DFT results

At the r²SCAN+rVV10 level, SbTeBr (P3m1, trigonal) shows an area-normalized exfoliation energy of 17.7 meV Å⁻², an exfoliation energy of 89 meV/atom, a vacuum level shift ΔE_vac across the layer of 0.98 eV and a single-layer thickness (outermost atoms, center to center) of 3.52 Å.
At the r²SCAN level, SmSF(101) (P4/nmm, tetragonal) (S-terminated, with F beneath) (remark: 4f levels left out) shows an energy of occupied surface states above the valence band maximum of 0.28 eV and a mean in-plane tensile surface stress of 2.5 N/m.
At the r²SCAN level, ZnRb2H4(100) (Pnma, orthorhombic) (Rb-terminated, with H beneath, from the bulk band edges) shows a conduction band minimum below the vacuum level of -0.66 eV.
According to HSE06, O on N's site in MgSnN2 (I-42d) has an ε(1+/0) − Ev of 2.15 eV and an Ec − ε(1+/0) of 0.03 eV.
According to r²SCAN with HSE06 band edges, a Eu_Li center in HfLi2F6 (P-31m, trigonal) (optimal growth conditions for forming the defect) has an energy of formation for net charge +2 with the electron chemical potential at the VBM of -10.28 eV, an energy of formation for net charge +1 with the electron chemical potential at the VBM of -5.30 eV, an energy of formation for net charge 0 with the electron chemical potential at the VBM of 3.45 eV, an energy of formation for net charge -1 with the electron chemical potential at the VBM of 12.66 eV and an energy of formation for net charge -2 with the electron chemical potential at the VBM of 21.99 eV.
At the DD-RSH-CAM level, a F_O center in RbOH·H2O (Cmc21, orthorhombic) (at (0, 0.16, 0.49), Wyckoff 4a) shows an ε(1+/1−) − Ev of 6.54 eV and an Ec − ε(1+/1−) of 2.64 eV.
According to r²SCAN+rVV10, SrSbAs(10-2) (P21/m, monoclinic) (Sb-terminated, with Sr beneath) has a surface energy σ of 0.59 J/m2.
At the r²SCAN with HSE06 band edges level, a Sb_Te center in MgTe2O5 (Pbcn, orthorhombic) (optimal growth conditions for forming the defect) (remark: further charges may be stable) shows an energy of formation for net charge 0 with the electron chemical potential at the VBM of 1.47 eV and an energy of formation for net charge -1 with the electron chemical potential at the VBM of 2.29 eV.